Calculated properties

Formula	Space group	Theory	Bulk modulus B_0 [GPa]
Cu2Pt5Si	Pbam, no. 55	DFT (r2SCAN)	231
orthorhombic CoYO3	-	r2SCAN+rVV10	226